Simulation summary

r2SCAN+rVV10 with HSE06 band edges predicts that O on P's site in AgP15 (P-1) (site 2i at 0.37 0.55 0.63) has a zero phonon line (hole capture at charge -1) of 0.97 eV, a relaxation energy (hole capture at charge -1) of 0.21 eV, a mean phonon energy (hole capture at charge -1) of 26 meV, a lower bound on the Huang Rhys factor (hole capture at charge -1) of 8.0, a classical barrier to nonradiative capture (hole capture at charge -1) of 0.70 eV and an emission peak if radiative (hole capture at charge -1) of 0.76 eV.
r2SCAN+rVV10 with HSE06 band edges gives the point defect Al_Be in BeCdSn2As4 (I-4) (Δμ at the growth limit of lowest defect ΔHf) (remark: further charges may be stable) a formation energy with Fermi level in mid gap of 0.07 eV.
r2SCAN with HSE06 band edges gives the point defect S_O in Sm2Ti2O5S2 (I4/mmm) (2a position (0, 0, 0), optimal growth conditions for forming this defect) a formation energy with Fermi level at valence band top (charge +2) of 1.35 eV, a formation energy with Fermi level at valence band top (charge +1) of 1.27 eV and a formation energy with Fermi level at valence band top (charge 0) of 1.34 eV.
HSE predicts that the point defect Al_Ge in germanium(IV) nitride (Ge3N4) (P31c) (6c lattice site at (0.09, 0.83, 0.3) in reduced coordinates) (remark: further charges may be stable) has a transition level above valence band (0/-1) of 0.74 eV and a transition level below conduction band (0/-1) of 3.06 eV.
r2SCAN with HSE06 band edges gives the point defect Ta_Hf in Ba3HfF10 (Cmcm) a zero phonon line (hole capture at charge 0) of 5.98 eV, a relaxation energy (hole capture at charge 0) of 1.40 eV, a mean phonon energy (hole capture at charge 0) of 56 meV, a lower bound on the Huang Rhys factor (hole capture at charge 0) of 25.2, a classical barrier to nonradiative capture (hole capture at charge 0) of 3.74 eV and an emission peak if radiative (hole capture at charge 0) of 4.58 eV.
r2SCAN with HSE06 band edges predicts that the point defect Ge_Al in iron trialuminide (FeAl3) (P42/mnm) (on the 8j site with fractional coordinates 0.34, 0.34, 0.26) (remark: further charges may be stable) has a transition level above valence band (+1/0) of 0.65 eV and a transition level below conduction band (+1/0) of 0.01 eV.
Measurements on TiSi2 (Fddd) find a work function of 4.1 eV. r²SCAN gives a (10-11)-oriented C40 titanium disilicide surface (P6222) (terminated by 2 Si over Si) a work function of 4.9 eV.
r2SCAN with HSE06 band edges gives Sn on Zn's site in ZnSn2O5 (Cmcm) (remark: further charges may be stable) a transition level above valence band (+2/+1) of 2.65 eV, a transition level below conduction band (+2/+1) of 0.09 eV, a transition level above valence band (+1/0) of 2.72 eV and a transition level below conduction band (+1/0) of 0.02 eV.